Simulation summary

At the SevenNet-l3i5 (machine-learned potential) level, Ga4P3Bi (space group P-4m2) shows a volume of 23.6 Å³ per atom. At the PBE level, Sn5SSeTe3 (space group I4mm) shows a density of 5.868 g/cm³, a mean distance to the nearest neighbour of 2.940 Å, a lattice constant a of 4.430 Å, a lattice constant c of 31.36 Å and a mean distance from the Sn site to its 6 nearest neighbours of 3.139 Å. According to MS2, HfZrNiP (space group P21/m) has a density of states within about 0.2 eV of the Fermi level of 0.696 states/eV per atom. According to PBEsol, NbIrCoNi (space group Pmmm, orthorhombic) has a net magnetic moment of 0.14 μB per atom.